First-principles data

We ran rev-vdW-DF2 on CH3C/Ir(100) (surface cell area 1.19 nm²) and found that its E_form per adsorbate (mean, 0.8 nm⁻², reference states CH4(g), H2(g)) is 0.60 eV, its E_form per adsorbate (mean, 3.4 nm⁻², reference states CH4(g), H2(g)) is 0.61 eV, its E_form per adsorbate (mean, 5.0 nm⁻², reference states CH4(g), H2(g)) is 0.70 eV, its E_form per adsorbate (mean, 6.7 nm⁻², reference states CH4(g), H2(g)) is 0.75 eV, its E_form per adsorbate (mean, 7.6 nm⁻², reference states CH4(g), H2(g)) is 0.91 eV and its E_form per adsorbate (mean, 8.4 nm⁻², reference states CH4(g), H2(g)) is 1.05 eV.